r2SCAN meta-GGA gives Y2ZnIn (space group Fm-3m, no. 225) ((110) plane strained biaxially by +1.5%, remaining dimensions unchanged) (remark: without LO-TO splitting) a highest-frequency Γ mode without LO–TO splitting of 149 cm⁻¹. PET-OMAD-S (machine-learned potential) predicts that Hf2V3Pt (space group R-3m, no. 166) (remark: without LO-TO splitting) has a highest-frequency Γ mode without LO–TO splitting of 317 cm⁻¹. r2SCAN meta-GGA predicts that Mg3MnSe2Te2 (space group R3m) (remark: not the ground state; without LO-TO splitting) has a highest-frequency Γ mode without LO–TO splitting of 314 cm⁻¹. PET-MAD-S 1.6 (machine-learned potential) gives Zn2Mg2SeTe3 (space group R3m, no. 160) (-1% axial strain in the [11-20] direction) (remark: without LO-TO splitting) a highest-frequency Γ mode without LO–TO splitting of 299 cm⁻¹. GGA-PBEsol predicts that ordered SrGa1.5Al2.5 (space group P-4m2, no. 115) (remark: without LO-TO splitting) has a highest-frequency Γ mode without LO–TO splitting of 351 cm⁻¹. r2SCAN meta-GGA gives Na2InSbIBr5 (space group P1) (remark: without LO-TO splitting) a highest-frequency Γ mode without LO–TO splitting of 166 cm⁻¹. PET-MAD-S 1.6 (machine-learned potential) gives In5Ga2P5As2 (space group R3m, no. 160) (-1.5% (0001) biaxial strain) (remark: without LO-TO splitting) a highest-frequency Γ mode without LO–TO splitting of 366 cm⁻¹. GGA-PBEsol predicts that ZrIr2Ga (space group I4/mmm, no. 139) (remark: without LO-TO splitting) has a highest-frequency Γ mode without LO–TO splitting of 236 cm⁻¹. SG4 gives VMnAl2 (space group F-43m, no. 216) (remark: without LO-TO splitting) a highest-frequency Γ mode without LO–TO splitting of 423 cm⁻¹. PBEsol+D3 predicts that LaFBr2 (space group P63/mmc, no. 194) (same cell size and shape as LaFI2) (remark: without LO-TO splitting) has a highest-frequency Γ mode without LO–TO splitting of 307 cm⁻¹. PET-OMat-S (machine-learned potential) predicts that Y10CuAu (space group I4/mmm, no. 139) (remark: without LO-TO splitting) has a highest-frequency Γ mode without LO–TO splitting of 137 cm⁻¹. GGA-PBEsol predicts that ordered Mg0.4Zn0.6Te (space group R3m, no. 160) (remark: without LO-TO splitting) has a highest-frequency Γ mode without LO–TO splitting of 288 cm⁻¹.